First-principles data

## BaSr₃Pd (space group Pm3̄m, cubic)
AM05 results
remark: doubtful: it includes the strain energy of another functional's geometry
formation energy: -0.22 eV/atom

## Mg₂Pb₅S₇ (space group C2/m, monoclinic)
DFT-r2SCAN results
lattice constant a: 7.010 Å
lattice constant b: 4.047 Å
lattice constant c: 23.81 Å

## In₆N₂PAs₃ (space group P1, triclinic), neutral nitrogen vacancy (V_N) (site 2 of 2), supercell size: 24 atoms, reference: pure elements
DFT-r2SCAN results
formation energy: 0.57 eV

## V₆PtNi (space group Pm3̄, cubic), substitutional cobalt impurity at the nickel site (Co_Ni), substituted fraction x = 1/4
DFT-HSE06 results
density of states within about 0.4 eV of the Fermi level: 0.809 states/eV per atom

## CsHSe (space group P21/m)
GW (G₀W₀@r2SCAN) results
theoretical smallest direct gap: 4.903 eV

## NaSe2 (space group I-42d), Bi substituting for Se (4-fold site), 1 in 32
vdW-DF3-opt2 results
remark: doubtful: it includes the strain energy of another functional's geometry
substitution energy: 0.91 eV

## Hf3Ti3Ge2Si (space group P-62m), (10-10) surface, 12.1 Å film
DFT-PBEsol results
surface energy: 2.43 J/m2

## GeO, S substituting for O in a sheet, 1 in 16
DFT-HSE06 results
remark: doubtful
electron affinity: 2.61 eV

## Sr2Mn3As2O2 (space group I4/mmm), (100) surface, 3.9 Å film
DFT-r2SCAN results
remark: doubtful
density of states within about 0.2 eV of the Fermi level: 0.307 states/eV per atom

## LiSrAs (space group Pnma, orthorhombic)
DFT-HSE06 results
theoretical smallest direct gap: 1.718 eV

## ferroelectric LiNbO3 (space group R3c), Bi substituting for Nb, 1 in 8
SOGGA results
remark: doubtful: it includes the strain energy of another functional's geometry
substitution energy: 6.84 eV

## WCo (space group P6₃/mmc, hexagonal), substitutional aluminum impurity at the cobalt site (Al_Co), substituted fraction x = 1/18
DFT-PBEsol results
substitution energy: -0.08 eV

## La2Ni (space group C2/m)
DFT-HSE06 results
density of states within about 0.4 eV of the Fermi level: 0.933 states/eV per atom

## YZnNiGe₂ (space group I4̄m2, tetragonal), (100)-oriented surface, 4.0 Å slab
DFT (LDA) results
theoretical band gap: 0.00 eV

## HfAg3S4 (space group P-43m), neutral S vacancy, 32-atom cell, from the pure elements
vdW-DF2 results
remark: doubtful: it includes the strain energy of another functional's geometry
formation energy: 1.63 eV

## Hf₂O (space group Pnnm, orthorhombic)
TM results
remark: doubtful: it includes the strain energy of another functional's geometry
formation energy: -1.88 eV/atom